With HSE06, we obtain for Zn4Se3Cl2 (P21) a calculated VBM–CBM gap of 2.63 eV.

With derived from HSE06, and from the study of self-trapping (r2SCAN, with the carrier's self-interaction removed), with any spin-orbit correction, we obtain for Rb4NaSnWO3F9 (R3m) a calculated energy gap, corrected for any spin-orbit coupling, minus the depth of the self-trapped electron state below the CBM of 1.38 eV.

With r2SCAN+rVV10, we obtain for the (0001) surface of Ti15S28 (P-3) a specific surface energy of 0.19 J/m^2.

With r2SCAN, we obtain for Hf4MoTe4 (I4/m) a formation energy from the elements of -0.68 eV/atom.

With r2SCAN, we obtain for GdAg24InAl6F48 (P1) a rigidity modulus of 10 GPa and an elastic modulus of 30 GPa.

Calculations on Rb2Au (P42/mnm) with r2SCAN yield a ρ_calc of 3.56 g/cm^3, a decomposition energy (negative if stable) of 67 meV per atom, a cohesion energy of 1.80 eV/atom and a D(EF) of 0.61 per eV per atom.

Calculations on Pt3Cu4Be16Ge (P-43m) with r2SCAN yield a ρ_calc of 7.74 g/cm^3, a decomposition energy (negative if stable) of 49 meV per atom, a cohesion energy of 4.38 eV/atom and a D(EF) of 0.13 per eV per atom.

With r2SCAN, we obtain for Pd15ZnBi4 (P4/mmm) a magnetic moment of 0.00 μB per atom.

With HSE06, we obtain for Li6LuN3 (R-3m) a calculated Eg (direct) of 1.54 eV, a calculated energy gap including spin-orbit interaction of 1.49 eV, a ρ_calc of 3.91 g/cm^3 and a decomposition energy (negative if stable) of 75 meV per atom.

Calculations on Ga4Al5Sb9 (C2) with r2SCAN+rVV10 yield a rigidity modulus of 33 GPa and an elastic modulus of 84 GPa.

With HSE06, we obtain for Li3Cd28VSe32 (P-42m) a calculated VBM–CBM gap of 1.23 eV.

With r2SCAN, we obtain for alpha-GaO(OH) an electron band mass of 0.31 m₀.

With r2SCAN+rVV10, we obtain for the (001) surface of NaLiMgSiTe4 (I-4) a specific surface energy of 0.47 J/m^2.

Calculations on Ba16HgHf3O24 (P-1) with r2SCAN0 yield a magnetic moment of 0.00 μB per atom.

With r2SCAN, we obtain for Ni14RuZn5N4 (P4/m) a magnetic moment of 0.00 μB per atom.

Calculations on Mg4CdZnTe2Se4 (P21) with r2SCAN+rVV10 yield a rigidity modulus of 17 GPa and an elastic modulus of 46 GPa.